LAK with a full core hole on r2SCAN geometries gives an O atom (of a hydroxyl; neighbours Zn at 1.94 Å (which has 4 O), In at 2.14 Å (6 O), Zn at 2.14 Å (5 O); H at 0.986 Å; 0.99 Å from the defect) at interstitial H (charge +1; as a hydroxyl; nearest metals In at 2.4 Å, Zn at 2.5 Å, Zn at 2.6 Å, In at 2.6 Å and Ga at 2.7 Å) in a-InGaZnO4 (1 eV line broadening, absolute energy scale set by the measured peak of ZnO) (remark: not checked against measurements; a learned potential made the glass) a peak cross-section of the O K-edge absorption (1st of 2 peaks) of 0.90 Mb and a peak cross-section of the O K-edge absorption (2nd of 2 peaks) of 1.86 Mb.